First-principles data

Q: What does r²SCAN give for Mn<sub>2</sub>Co (Imma)?
A: The elongation of the equilibrium shape is 1.01, the flatness of the equilibrium shape is 1.07, the share of the equilibrium shape on its main form of face is 36.5 %, the mean surface energy of the equilibrium shape is 2.08 J/m², the formation energy of a 5 nm particle is 0.099 eV per atom and the sphericity of the equilibrium shape is 0.95.

Task: estimate the r²SCAN result for Li<sub>5</sub>Ni<sub>9</sub>P<sub>7</sub> (P-6).
Answer: elongation of the equilibrium shape 1.15, flatness of the equilibrium shape 1, share of the equilibrium shape on its main form of face 50 %, mean surface energy of the equilibrium shape 1.14 J/m², formation energy of a 5 nm particle -0.575 eV per atom and sphericity of the equilibrium shape 0.94